compound	space group	method	remark	net magnetic moment [μB/atom]
Ag3 Na1 O2	Ibam	HSE06	-	0.0
β-Fe2O(PO4)	I41/amd	HSE06	-	0.0
As2 Eu3 O6	R-3m	r2SCAN	-	1.9
Sr2H3I	P-3m1	r2SCAN	-	0.0
La2Rh9B6	P6/mmm	r2SCAN	-	0.0
CsNa2Bi	P63/mmc	r2SCAN+rVV10	-	0.0
Lu2BiS3Cl3	Pmmn	r2SCAN+D4	-	0.0
Pb1 Rb1 S2 Tl1	P21/m	r2SCAN+rVV10	-	0.0
Ba2Au2Te2S	R-3m	PBE	-	0.0
Cu1 In1 Y1	P-62m	PBE	-	0.0
LuBiF6	Fm-3m	r2SCAN	-	0.0
Ni1 O4 Sb1	I41md	r2SCAN	-	0.2
Cu3 Mo1 O6	P-1	r2SCAN	-	0.0
K1 Sb1 Te2 Y2	P-3m1	r2SCAN	-	0.0
Cd1 Na2 Sb2 Zn1	Pmc21	PBE	-	0.0
C1 Fe2 O5	Cc	PBE	-	0.0
NaOCN	Cm	r2SCAN	-	0.0
Al2 Ge1 Ni1 O6	R3	r2SCAN	the magnetic order is undecided	0.0
Ba3 Lu4 O9	R3	r2SCAN	-	0.0
F6 Li1 Mg2 Rb1	P-31m	r2SCAN	-	0.0
Ba1 Bi1 Sb1 Zn2	Pnma	r2SCAN+D3	-	0.0
lithium tetraiodoindate	C2	PBE	-	0.0
Tm4Nb2O11	P-1	PBE	4f moments left out	0.0
Cd1 Si1 Te4 Tl2	I-42m	r2SCAN+rVV10	-	0.0